half-Heusler ScRhTe by DFT-r2SCAN → K0 121 GPa
HfNb2C3 in P-3m1 by DFT-r2SCAN → K0 289 GPa
Sc4TaC4Br in R-3m by DFT-r2SCAN → K0 144 GPa
Ni2V4MoO15 in C2/m by r2SCAN+U+rVV10 → K0 82 GPa
Pr2NiSn6 in Cmmm by DFT-r2SCAN → K0 65 GPa
TlBa2ReO6 in P21/c by DFT-r2SCAN → K0 64 GPa
SrMo4Re2Se8 in P-1 by DFT-r2SCAN → K0 65 GPa
CoHf2Te2 in C2/m by r2SCAN+rVV10 → K0 35 GPa